Computed values

Formula & Space group & System & Theory & Remark & Density of states within about 0.4 eV of the Fermi level [states/eV per atom] \\
\hline
ZrNi5Si & P4/mmm, No. 123 & point defect Ni_Si⁰, cell size N_atoms = 28 & DFT-PBEsol & - & 0.516 \\
Y3PtGa3 & P-1, No. 2 & point defect H_i⁰, cell size N_atoms = 28 & DFT-PBEsol & - & 0.674 \\
Cu3Au-type VIr3 & - & - & HISS & - & 0.317 \\
A15 V3Ir & - & point defect Au_Ir, substitution level 1/8 & hybrid DFT (HSE06) & - & 0.507 \\
Sc4FeCo3 & I4/mmm, No. 139 & - & r²SCAN+rVV10 & - & 0.521 \\
Sr2MgAu4Ge3 & P-4m2 & neutral Mg-on-Au antisite (site 3 of 3), 30-atom cell & hybrid DFT (HSE06) & - & 0.344 \\
W3Mo & Fm-3m, No. 225 & point defect V_W⁰ (next to 8 W), cell size N_atoms = 32 & DFT (r2SCAN) & doubtful & 0.423 \\
BaPtZn & P63/mmc, No. 194 & - & sX-LDA & - & 0.366 \\
Mg7Au & Fm-3m, No. 225 & - & hybrid DFT (HSE06) & doubtful & 0.446 \\
Co4Al13 & Pnnm, No. 58 & - & DFT (LDA) & - & 0.316 \\
NbMoS2Se2 & Pmm2, No. 25 & point defect V_S⁰ (next to 2 Mo and 1 Nb), cell size N_atoms = 24 & SG4 & - & 0.498 \\
Mg3La3AuIn2 & P31m, No. 157 & - & optB86b-vdW & - & 0.870 \\